Simulation summary

Calculations on trigonal Rh<sub>3</sub>Mn<sub>2</sub>P in P-3m1 with r2SCAN yield a density of states N(E) averaged over approximately E<sub>F</sub> ± 0.2 eV of 0.293 states/eV per atom, a DOS spin polarization near E<sub>F</sub> of 89.61 % and a largest atomic spin magnetic moment of 3.844 μ_B.